Calculated properties

Formula & Symmetry & Case & Method & Remark & Result \\
\hline
Mg2GaSi & No. 38 & uniaxially strained by -1.5% along [100] & GGA-PBEsol & - & density of states within about 0.2 eV of the Fermi level 0.231 states/eV per atom; mean Fermi velocity 8.201 10⁵ m/s; energy relative to the unstrained cell 1.597 meV/atom; uniaxial stress, positive in tension -1.816 GPa \\
CaSnTe2 & No. 166 & - & mBEEF & - & hole mass (harmonic mean over directions) 0.272 m_e \\
AuIrS2 & No. 166 & - & TPSS & - & calculated band gap 1.1 eV \\
PbSb2Te4 & No. 166 & - & r2SCAN+rVV10 & - & volume 33 Å³ per atom \\
cubic spinel Ge2SiN4 & - & +3% equibiaxial strain in (111) & DD-RSH-CAM & - & calculated band gap 3.1 eV \\
ordered In0.25Al0.75As0.25Sb0.75 & No. 160 & same cell size and shape as GaAl3AsSb3 & HSE & - & calculated band gap 0.5 eV \\
ordered Hg0.8Zn0.2Se0.4Te0.6 & No. 160 & -1% equibiaxial strain in (11-20) & GAM & without LO-TO splitting & top optical phonon 162 cm⁻¹ \\
HfAg2In & F-43m & - & GGA-PBEsol & - & elastic constant C44 60.32 GPa; Drude plasma energy (mean over directions) 4.650 eV; resistivity times mean free path, ρλ (mean over directions) 13.39 10⁻¹⁶ Ω m²; Poisson's ratio (Hill average) 0.403 \\